First-principles data

We ran hybrid DFT (HSE06) on orthorhombic CdInSbTe [Pmm2] and found that its calculated least direct gap is 0.55 eV and its calculated band gap with spin-orbit coupling is 0.40 eV.

When triclinic Mg4Sn4O11 [P1] is calculated with DFT (r2SCAN), the calculated least direct gap is 2.09 eV.

We ran hybrid DFT (HSE06) on monoclinic Cu2HgSnTe3S [Cm] and found that its calculated least direct gap is 0.42 eV and its calculated band gap with spin-orbit coupling is 0.22 eV.

When rhombohedral NiVF6 [R-3] is calculated with hybrid DFT (HSE06), the calculated least direct gap is 3.37 eV.

When monoclinic P4Se4 [P2_1/c] is calculated with hybrid DFT (HSE06), the calculated least direct gap is 2.26 eV and the calculated band gap with spin-orbit coupling is 1.99 eV.

We ran hybrid DFT (HSE06) on alpha-SnS [Pnma] and found that its calculated least direct gap is 1.32 eV and its calculated band gap with spin-orbit coupling is 1.09 eV. Measurements on it find a smallest direct gap of 1.3 eV (orthorhombic, bulk) and a band gap of 1.08 eV (orthorhombic, single crystal, 300 K, indirect, optical absorption).

When Cu2ZnSiTe2Se2 [C2] is calculated with hybrid DFT (HSE06), the calculated least direct gap is 1.40 eV and the calculated band gap with spin-orbit coupling is 1.25 eV.

We ran hybrid DFT (HSE06) on orthorhombic CsPO3 [Pnma] and found that its calculated least direct gap is 6.71 eV.

We ran hybrid DFT (HSE06) on trigonal AlGeTe3 [P-31m] and found that its calculated least direct gap is 1.79 eV and its calculated band gap with spin-orbit coupling is 1.47 eV.

We ran hybrid DFT (HSE06) on MgIn2SnAs4 [I-42m] and found that its calculated least direct gap is 0.92 eV.

We ran hybrid DFT (HSE06) on monoclinic Ca2InTaO6 [P2_1/c] and found that its calculated least direct gap is 5.90 eV, its calculated band gap with spin-orbit coupling is 5.64 eV, its density is 6.28 g/cm³ and its energy above competing phases is -8 meV/atom.

We ran hybrid DFT (HSE06) on tetragonal CdZnGe2P4 [I-4] and found that its calculated least direct gap is 1.91 eV.